{"formula": "orthorhombic CuRb3I2", "sg": "Immm", "case": "+1.5% (001) biaxial strain", "xc": "DD-RSH-CAM", "computed Eg (direct) [eV]": 3.838}